Simulation summary

GGA-PBEsol predicts that YPd2Cu in Fmmm has an atomic volume of 16.4 Å³ per atom. v2-sregTM gives a (110)-oriented Mg3RhCu2 surface in P4/mmm (8.9 Å thick film) (remark: doubtful) a density of electronic states g(E) within roughly 0.2 eV on either side of the Fermi level of 0.632 states/eV per atom.